{"formula": "unsupported (110) nanosheet comprising 6 cationic layers of t-Hf0.5Zr0.5O2 (P42/nmc)", "case": "top and bottom each with 1 NH instead of O per 26 Å² cell, alternating atomic layers of Hf and Zr, (hkl) in the 3.6 × 3.6 × 5.2 Å setting", "xc": "one-shot HSE06 on r²SCAN+rVV10 orbitals and geometries", "remark": "not checked against measurements; it may have no barrier to the lower form; sensitive to the arrangement of H; only metastable; the k-mesh can miss a band edge", "electron affinity (from the bulk band edge, mean of both faces) [eV]": 1.69}
{"formula": "unsupported (001) nanosheet comprising 6 cationic layers of t-HfO2 (P42/nmc)", "case": "hkl for a 3.6 × 3.6 × 5.2 Å cell, ε_biax = -3%, bare", "xc": "r²SCAN+rVV10", "remark": "not checked against measurements; the k-mesh can miss a band edge", "electron affinity (from the bulk band edge, mean of both faces) [eV]": 3.17}
{"formula": "unsupported 6-cation-layer ZrO2 (-111) slab cleaved from the monoclinic P21/c phase", "case": "H2O coverage of 2 per 44 Å² on each side", "xc": "r²SCAN+rVV10", "remark": "not checked against measurements; sensitive to the arrangement of H; the k-mesh can miss a band edge", "electron affinity (from the bulk band edge, mean of both faces) [eV]": 2.47}
{"formula": "free-standing α-PbO2-type (Pbcn) TiO2(100) slab with 6 cation layers", "case": "indices in the a, b, c = 4.5, 5.5, 4.9 Å setting, adsorbate-free", "xc": "one-shot HSE06 on r²SCAN+rVV10 orbitals and geometries", "remark": "not checked against measurements; one-shot gaps come out too wide in this compound; the k-mesh can miss a band edge", "electron affinity (mean of both faces) [eV]": 4.28, "calculated band gap (counting any surface states) [eV]": 4.56}